Simulation summary

When orthorhombic TaRhTe4 (space group Pmn2_1) is calculated with r2SCAN+D4, the modulus of rigidity (G) is 18 GPa and the E is 45 GPa.

We ran r2SCAN meta-GGA on monoclinic Mg2O(SO4) (space group C2/m) and found that its modulus of rigidity (G) is 36 GPa and its E is 91 GPa.

We ran r2SCAN meta-GGA on tetragonal Ti2Co5GaB2 (space group P4/mbm) and found that its modulus of rigidity (G) is 128 GPa and its E is 323 GPa.

When tetragonal Ni31Ga (space group I4/mmm) is calculated with r2SCAN meta-GGA, the modulus of rigidity (G) is 103 GPa and the E is 265 GPa.

We ran r2SCAN meta-GGA on trigonal LiAgTiF6 (space group P321) and found that its modulus of rigidity (G) is 11 GPa and its E is 30 GPa.

When SrCu3Sn4O12 (space group Im-3) is calculated with r2SCAN+U, the modulus of rigidity (G) is 99 GPa and the E is 254 GPa.

When rhombohedral Ca3Co16SnO32 (space group R3m) is calculated with r2SCAN+U, the modulus of rigidity (G) is 67 GPa and the E is 168 GPa.

We ran r2SCAN+rVV10 on trigonal CaZrNi2As2 (space group P-3m1) and found that its modulus of rigidity (G) is 56 GPa and its E is 145 GPa.

When tetragonal lithium gallium sulfide (space group I-42d) is calculated with r2SCAN+rVV10, the modulus of rigidity (G) is 24 GPa and the E is 62 GPa.

We ran r2SCAN meta-GGA on HfGe2O6 (space group C2/c) and found that its modulus of rigidity (G) is 49 GPa and its E is 125 GPa.

We ran r2SCAN+rVV10 on Y7Cu3Te12 (space group P1) and found that its modulus of rigidity (G) is 23 GPa and its E is 58 GPa.

When tetragonal NaRhBi (space group P4/nmm) is calculated with r2SCAN meta-GGA, the modulus of rigidity (G) is 15 GPa and the E is 40 GPa.

When orthorhombic Rb2Mn3S4 (space group Ibam) is calculated with r2SCAN+rVV10, the modulus of rigidity (G) is 19 GPa and the E is 47 GPa.

We ran r2SCAN meta-GGA on Na4USe5 (space group I4/m) and found that its modulus of rigidity (G) is 17 GPa and its E is 42 GPa.

We ran r2SCAN meta-GGA on orthorhombic YIrGa (space group Pnma) and found that its modulus of rigidity (G) is 35 GPa and its E is 96 GPa.

We ran r2SCAN+rVV10 on orthorhombic Zn2NBr (space group Pna2_1) and found that its modulus of rigidity (G) is 26 GPa and its E is 68 GPa.

When triclinic Ba2PbO3 (space group P-1) is calculated with r2SCAN meta-GGA, the modulus of rigidity (G) is 18 GPa and the E is 45 GPa.

We ran r2SCAN+U on monoclinic ScTi2O5 (space group Cc) and found that its modulus of rigidity (G) is 86 GPa and its E is 224 GPa.

We ran r2SCAN meta-GGA on tetragonal Fe4Zn (space group I4/m) and found that its modulus of rigidity (G) is 55 GPa and its E is 148 GPa.

When HoZr2Pb (space group Cmcm) is calculated with r2SCAN meta-GGA, the modulus of rigidity (G) is 46 GPa and the E is 115 GPa.